crystal; symmetry; case; method; remark; result
NiFe3O6; Cmmm; -; r2SCAN; -; "lattice parameter along the a axis 7.253 Å; lattice constant b 9.621 Å; cell parameter along the c axis 2.942 Å; ρ 5.213 g/cm³; average distance from each atom to its closest neighbor 1.865 Å; shortest Fe–neighbor distance in the first coordination shell 1.782 Å"
ZnHgS2; P3m1; at 2 GPa; r2SCAN; -; "lattice parameter along the a axis 3.924 Å; cell parameter along the c axis 6.598 Å; ρ 6.229 g/cm³; average distance from each atom to its closest neighbor 2.366 Å; ⟨dNN⟩ (Zn site, 4-fold coordination) 2.352 Å"
NaAlS2; I-42d; -; MS2; doubtful: it includes the strain energy of another functional's geometry; heat of formation -1.4 eV per atom
KBrF6; R-3m; -; r2SCAN; doubtful: the cell is unstable against strain in DFT; "elastic stiffness coefficient c11 36.52 GPa; elastic stiffness coefficient c12 14.62 GPa; elastic stiffness coefficient c13 7.82 GPa; elastic stiffness coefficient c33 39.71 GPa; elastic stiffness coefficient c44 -4.28 GPa"